DFT results

breakdown of Al(C2H5)I2 already adsorbed on Al/Sc-terminated Al3Sc(111) into AlI2* and C2H5* by rev-vdW-DF2 (remark: this method missed its lab check) -> reaction barrier measured from the adsorbed reactant 1.11 eV, transition-state energy referenced to the vapor-phase reactant -1.25 eV
CH3CH2CH2(ads) on Si-terminated WSi2(112), tetragonal phase by optB88-vdW//rev-vdW-DF2 (remark: the same calculation in rev-vdW-DF2 missed its lab check) -> energy of formation from CH4(g) and H2(g) 0.67 eV